DFT results

Q: What does HSE06 give for O on a lattice site in silicon (charge-state-specific ground-state geometry) (remark: a charge isn't stable at this strain)?
A: The E<sub>f</sub>(strained) − E<sub>f</sub>(unstrained) for q = +1 at E<sub>F</sub> = E<sub>VBM</sub>, hydrostatic ΔV/V<sub>0</sub> = -1.5% is -48 meV, the change in defect formation energy at -2% biaxial strain in the (001) plane, most favorable orientation, charge state +1, Fermi level at the VBM is -254 meV, the change in defect formation energy at +2% biaxial strain in the (001) plane, most favorable orientation, charge state +1, Fermi level at the VBM is 84 meV and the strain-induced shift in formation energy for the lowest-energy defect orientation, uniaxial stress along [110], -1% strain, q = +1, E<sub>F</sub> = E<sub>VBM</sub> is -54 meV.

Task: estimate the r2SCAN+rVV10//PBE0-D3(BJ) result for the gas-phase reaction Ni(Me-amd)2 → Ni(CH3NC(CH3)NCH2) + HMe-amd (HMe-amd: N,N'-dimethylacetamidine, Me-amd: N,N'-dimethylacetamidinate) (remark: not checked against measurements; a ground state's spin is unsure).
Answer: ΔH<sub>r</sub>(T = 298 K) 274.2 kJ/mol

Q: What does r2SCAN+rVV10 give for Ba-doped tetragonal (P42/nmc) HfO<sub>2</sub> with Ba on 3.12% of cation sites and compensating vacancies on 1.56% of O sites (epitaxially strained to the (001) plane of the polar phase at -2% biaxial strain, in its own lowest-energy orientation, single Hf<sub>31</sub>BaO<sub>63</sub> SQS) (remark: the tetragonal cell is distorted, and is tetragonal only on average)?
A: The cell volume normalised by the number of cation sites is 32.71 Å3 and the mean biaxial stress (tension positive) is -7.1 GPa.

Q: What does ωB97M-V//ωB97X-D3(BJ) give for electron-induced dipolar dissociation (DD) of an isolated ZrCl molecule into Zr⁺ and Cl⁻ (remark: not checked against measurements; a ground state's spin is unsure; an atom's spin-orbit lowering may be too small)?
A: The 0 K thermochemical threshold energy is 7.61 eV.

Q: What does r2SCAN ΔSCF give for an O atom (of a hydroxyl; neighbours Ga at 1.95 Å (which has 5 O), In at 2.14 Å (6 O); H at 0.982 Å; 0.98 Å from the defect) at interstitial H (charge +1; as a hydroxyl; nearest metals Ga at 2.3 Å, Ga at 2.7 Å, In at 2.8 Å, Zn at 2.9 Å and In at 3.0 Å) in a-InGaZnO<sub>4</sub> (cooling rate 3 K/ps) (remark: a learned potential made the glass; includes a lasting rearrangement of the glass; without the cell's charged background, about 0.2 eV higher per unit of positive charge)?
A: The ΔBE(O 1s) relative to the O mean in the defect-free film is 0.87 eV.

Q: What does rev-vdW-DF2 give for the decomposition of adsorbed IrCl(CO)<sub>2</sub> to adsorbed IrCl(CO) and CO over the iridium (111) surface with 3.9 preadsorbed CO per square nanometer (cell cross-section 1.03 nm^2) (remark: this method puts whole depositions too far uphill)?
A: The ΔE<sub>rxn</sub> (species adsorbed separately) is -0.12 eV.

Task: estimate the optB88-vdW//rev-vdW-DF2 result for the reaction Rh(acac)3(g) + 24 O3(g) → Rh(s) + 15 CO2(g) + 21/2 H2(g) + 24 O2(g) (acac: acetylacetonate) (remark: this method missed its lab check, putting depositions too far uphill).
Answer: ΔE<sub>elec</sub> of reaction -78.02 eV, free energy change of the reaction at 200 °C, 1 bar of each gas -95.49 eV, free energy change of the reaction at 300 °C, 1 bar of each gas -98.79 eV and free energy change of the reaction at 400 °C, 1 bar of each gas -102.05 eV

Q: What does PBEsol give for Lu<sub>3</sub>Ir (Pnma, no. 62) (r2SCAN-optimized geometry with lattice parameters c < a < b)?
A: The resistivity–mean free path product for transport along a, constant-λ approximation is 29.1 ×10⁻¹⁶ Ω m², the ρ₀λ product along b (constant mean free path approximation) is 26.7 ×10⁻¹⁶ Ω m², the ρ₀λ product along c (constant mean free path approximation) is 25.6 ×10⁻¹⁶ Ω m² and the constant-mean-free-path ρλ (harmonic mean over the three principal axes) is 27.1 ×10⁻¹⁶ Ω m².

Q: What does HSE06 give for a near-interface C dangling bond with three Si back-bonds at SiO<sub>2</sub>/4H-SiC(11-20) (interface 2, depth 0.9 Å on the 4H-SiC side) (remark: one site in one model)?
A: The total spin moment in charge state -1 is 0.00 Bohr magnetons, the C–Si bond length, the shortest bond of the C atom, in charge state -1 is 1.791 Å and the IAO charge on the carbon atom (q = -1) is -1.22 e.

Task: estimate the PBEsol (partly with r2SCAN force constants) + T-matrix and Boltzmann transport result for interstitial F in boron nitride (F-43m, no. 216) (-1 charge state, excluding phonon scattering by free carriers) (remark: the same calculation in r2SCAN missed its lab check on dopants that give free carriers; the defect's scattering is probably a little low).
Answer: lattice thermal conductivity (LTC) with 1 × 10^17 defects/cm^3 at T = 300 K 866 W/(m·K), lattice thermal conductivity at 300 K for a defect concentration of 1 × 10¹⁸ cm⁻³ 845 W/(m·K), κ<sub>L</sub> at 300 K with 1 × 10¹⁹ defects/cm³ 707 W/(m·K), lattice thermal conductivity at 300 K for a defect concentration of 1 × 10²⁰ cm⁻³ 364 W/(m·K) and phononic thermal conductivity at 300 K with 1 × 10²¹ defects per cubic centimetre 135 W/(m·K)

Task: estimate the HISS result for interstitial C in β-silicon nitride (total magnetization (μB): 2 for q = 0, 1 for q = -1) (remark: such values missed their lab check).
Answer: emission linewidth at 0 K for electron capture by the 0 charge state 0.48 eV and emission bandwidth at 0 K for hole capture by a center of charge -1 0.60 eV

Q: What does rev-vdW-DF2 give for the reaction Co(acac)3* → Co(acac)2* + acac* on Al/Co-terminated CoAl(110) (acac: acetylacetonate) (remark: this method puts whole depositions too far uphill)?
A: The ΔE<sub>rxn</sub> (species adsorbed separately) is -1.60 eV.

Task: estimate the HSE06-D3(BJ)//r2SCAN+rVV10 with a ωB97M-V cluster correction result for the etch step (*O)2Si(CH3)2 + HF(g) → (*O)SiF(CH3)2 + *OH (HF breaking the Si-O back bond) on a-SiO<sub>2</sub> with Si-CH<sub>3</sub> species at an areal density of 4.1 nm⁻² (Si site with initial bond lengths Si-O 1.64, 1.65 Å and Si-C 1.84, 1.85 Å, breaking the 1.65 Å bond, 1.45 nm² cell) (remark: r2SCAN+rVV10 missed its lab check on barriers; may include the release of crowding strain; one patch of a glass that a learned potential made; one site of one small amorphous model).
Answer: activation energy E<sub>a</sub> with respect to the adsorbed reactant state 1.43 eV, ΔE‡ measured from the separated reactants 1.04 eV and reverse barrier height 1.30 eV

Q: What does PBE0-D3(BJ)//ωB97X-D3(BJ) give for the gas-phase dissociative ionization e⁻ + HfCp(NMe2)2 → Hf(NMe2)2⁺ + Cp + 2 e⁻ (remark: not checked against measurements)?
A: The 0 K thermochemical threshold energy is 9.85 eV.

Q: What does r2SCAN-D4//ωB97X-D3(BJ) give for the process MnH(g) + e⁻ → Mn(g) + H⁺(g) + 2e⁻ (remark: not checked against measurements; a ground state's spin is unsure)?
A: The 0 K thermochemical threshold energy is 15.63 eV.

Q: What does r²SCAN give for a Ga atom (bonded to 4 O; 3.61 Å from the defect) at interstitial H (charge -1; as H on metal; nearest metals In at 1.8 Å, In at 1.9 Å, Ga at 2.8 Å, In at 3.4 Å and Ga at 3.5 Å) in amorphous phase of In-Ga-Zn-O with 2:1:1 cation stoichiometry (remark: such values missed their lab check; a learned potential made the glass; usually not the lowest form at this charge)?
A: The ⁷¹Ga NMR quadrupolar coupling parameter C_Q is 21.2 MHz and the EFG asymmetry parameter η is 0.61.

Q: What does r2SCAN+rVV10 give for a slab model of the orthorhombic Pca21 Hf<sub>0.5</sub>Zr<sub>0.5</sub>O<sub>2</sub> (001) surface (free-standing, 6 cation layers) (polar axis c, Hf and Zr in alternate planes, at +1.5% biaxial strain, with 1 × (OH⁻ added on the positive face and H⁺ added on the negative face) per 27 Å² cell) (remark: not checked against measurements; sensitive to the arrangement of H)?
A: The vacuum level difference between the polar faces (positive minus negative) is 0.34 eV.

Q: What does PBEsol (partly with r2SCAN force constants) + T-matrix and Boltzmann transport give for a Fe atom occupying a Zn lattice site in zinc oxide (defect density 1e20 cm-3, +1 charge state, 5 unpaired spins, electron-phonon scattering not included) (remark: the same calculation in r2SCAN missed its lab check on dopants that give free carriers; the defect's scattering is probably a little low; leaves out scattering by the defect's spin or reorientation; the longest shear waves are probably too slow)?
A: The average inverse relaxation time for phonon-defect scattering at 0.5 THz (force-constant change ΔK only) is 0.0032 ns⁻¹ and the average inverse relaxation time for phonon-defect scattering at 1 THz (force-constant change ΔK only) is 0.048 ns⁻¹.

Task: estimate the harmonic transition-state theory on rev-vdW-DF2 result for the reaction Ru(Me-amd)* + O* → Ru(CH3NC(CH3)NCH2)* + OH* on Ru(10-11) (Me-amd: N,N'-dimethylacetamidinate) (remark: this method missed its lab check on barriers).
Answer: log10 of the forward rate coefficient in s⁻¹ per surface site at 200 °C, for unit coverages of the reactants -1.9, log10 of the forward rate coefficient in s⁻¹ per surface site at 300 °C, for unit coverages of the reactants 0.6, log10 of the forward rate coefficient in s⁻¹ per surface site at 400 °C, for unit coverages of the reactants 2.4 and log10 of the site-normalized backward rate constant in s⁻¹ at unit coverages, 300 °C 1.8

Q: What does r2SCAN + SOC give for Cu3Au-type PtCu<sub>3</sub> (remark: not checked against measurements)?
A: The dimensionless electron–phonon coupling λ<sub>el</sub>-ph is 0.192, the transport electron-phonon coupling constant λ<sub>tr</sub> is 0.204 and the ω<sub>ln</sub> (log-averaged phonon frequency) is 14.0 meV.

Q: What does transition-state theory on optB88-vdW//r2SCAN+rVV10 (no better than guessing on published processes) give for the initial uptake of tricarbonyl(trimethylenemethane)ruthenium after the inhibitor (dimethylamino)trimethylsilane (100 Pa; a full layer wherever it stays) on bare Ru(0001) versus α-cristobalite SiO2(101) with 4.9 Cl per nm² (P<sub>prec</sub> = 10 Pa) (remark: r2SCAN+rVV10 missed its lab check on sticking probabilities; first steps on ideal surfaces, not a film's selectivity; this approach missed its lab check on selectivity; uptake on Ru(0001) is rough)?
A: The log10 of the uptake rate on Ru(0001) over that on chlorinated cristobalite (150 °C) is 3.3, the log10 of the uptake rate on Ru(0001) over that on chlorinated cristobalite (250 °C) is 2.2 and the log10 of the uptake rate on Ru(0001) over that on chlorinated cristobalite (350 °C) is 1.5.

Q: What does scalar-relativistic r2SCAN give for the Cd–W pair (neutral atoms, isolated) (spin-polarized (unrestricted), lowest state found)?
A: The number of unpaired electrons (n<sub>α</sub> − n<sub>β</sub>) at r = 0.45 Å is 2, the number of unpaired electrons (n<sub>α</sub> − n<sub>β</sub>) at r = 0.5 Å is 2, the number of unpaired electrons (n<sub>α</sub> − n<sub>β</sub>) at r = 0.6 Å is 4, the number of unpaired electrons (n<sub>α</sub> − n<sub>β</sub>) at r = 0.7 Å is 2, the number of unpaired electrons (n<sub>α</sub> − n<sub>β</sub>) at r = 0.8 Å is 2 and the number of unpaired electrons (n<sub>α</sub> − n<sub>β</sub>) at r = 0.9 Å is 2.

Q: What does transition-state theory on r2SCAN-D4//PBE0-D3(BJ) give for the gas-phase reaction TaEtCl4 → TaHCl4 + C2H4 (remark: not checked against measurements; the saddle lies below the separated products)?
A: The log10 k<sub>uni</sub> (s⁻¹) in the high-pressure limit at 200 °C is 0.3, the log10 k<sub>uni</sub> (s⁻¹) in the high-pressure limit at 300 °C is 2.5 and the log10 k<sub>uni</sub> (s⁻¹) in the high-pressure limit at 400 °C is 4.1.

Task: estimate the B2GP-PLYP-D3(BJ)//ωB97X-D3(BJ) result for the gas-phase dissociation GaCl2(dmae) → GaCl2 + dmae (dmae: 2-dimethylaminoethoxo) (remark: not checked against measurements).
Answer: D_0 5.02 eV

Task: estimate the PBEsol result for a (001) superlattice of rutile TiO2 and SnO2 (3 and 1 cation planes in turn, stress-free, space group Imma, the ideal rutile cell's axes a ≤ b, single domain at 0 K and fixed strain) (remark: the same calculation in r2SCAN+rVV10 missed its lab check; undoped rutile TiO2 comes out much too soft).
Answer: average static permittivity ⟨ε<sub>s</sub>⟩ 150, out-of-plane static dielectric constant 188, static dielectric constant along a 132, static dielectric tensor component ε<sub>bb</sub> 132 and static permittivity parallel to the c axis 188

Q: What does r2SCAN+rVV10 on r2SCAN geometries give for an interstitial Ga solute atom in hydrogenated amorphous silicon carbonitride SiCN:H (39% H) (charge state q = 0, lowest-energy site per supercell, averaged over supercells) (remark: not checked against measurements; the glass is a bond-switching model; the glass settled further in some cells)?
A: The formation energy with μ_Ga = E(bulk Ga) is 1.47 eV and the E<sub>sol</sub> (ref. free Ga atom) is -1.56 eV.

Task: estimate the HSE06 (relaxed in HSE06) result for interstitial H in amorphous In-Zn oxide (In:Zn = 1:3) (153-atom sample no. 6, Fermi level at the conduction band minimum, against ½H2) (remark: a learned potential made the glass; the activation energy is too high, to judge by measurements).
Answer: E<sub>form</sub>,min + E<sub>mig</sub> (long-range), charge +1 0.09 eV

Q: What does r2SCAN-D4//ωB97X-D3(BJ) give for the gas-phase ion-pair formation e⁻ + SnHEt3 → SnEt3⁺ + H⁻ + e⁻ (remark: not checked against measurements)?
A: The 0 K thermochemical threshold energy is 8.57 eV.

Task: estimate the LAK + Boltzmann transport with a constant relaxation time result for ReAl<sub>12</sub> (Im-3, no. 204) (r2SCAN lattice parameters and atomic positions) (remark: the same calculation in r2SCAN missed its lab check on Hall coefficients for a constant mean free path).
Answer: normal Hall coefficient at 295 K (low field, negative for n-type conduction) 8.51 ×10⁻¹⁰ m³/C

Q: What does r2SCAN+rVV10 give for one CH4 molecule in Si<sub>28</sub>B<sub>24</sub>N<sub>54</sub>C<sub>8</sub>H<sub>10</sub> model of amorphous SiBCN with 8 at.% hydrogen (static structure, most stable location in one simulation box, center-to-nearest-atom distance in undisturbed glass: 3.09 Å, shortest H···H contact: 2.58 Å) (remark: the glass is a bond-switching model; for the intact gas, which may also react with the glass)?
A: The highest harmonic frequency of the guest (host atoms fixed) is 3110 cm^-1, the harmonic vibrational frequency of the guest's 2nd highest mode with the glass atoms frozen is 3110 cm^-1, the guest harm. vib. freq. (3rd highest, glass fixed) is 3100 cm^-1, the 4th highest harmonic frequency of the guest (host atoms fixed) is 2980 cm^-1, the 5th highest harmonic frequency of the guest (host atoms fixed) is 1540 cm^-1 and the 6th highest harmonic frequency of the guest (host atoms fixed) is 1540 cm^-1.

Task: estimate the harmonic transition-state theory on optB88-vdW//rev-vdW-DF2 result for TiCl<sub>2</sub>_ads → TiCl_ads + Cl_ads on silicon-terminated TiSi<sub>2</sub>(111) with the C54 structure (remark: the same calculation in rev-vdW-DF2 missed its lab check on barriers).
Answer: base-10 logarithm of the forward reaction rate constant in s⁻¹ at 200 °C 7.9, base-10 logarithm of the forward reaction rate constant in s⁻¹ at 300 °C 8.7, base-10 logarithm of the forward reaction rate constant in s⁻¹ at 400 °C 9.3 and log10 of the site-normalized backward rate constant in s⁻¹ at unit coverages, 300 °C 10.4

Q: What does ωB97M-V//ωB97X-D3(BJ) give for gaseous NiCl2(NH3)⁺ (cation of: amminedichloronickel) (remark: a ground state's spin is unsure; spin-contaminated)?
A: The ground-state spin multiplicity (2S + 1) is 2.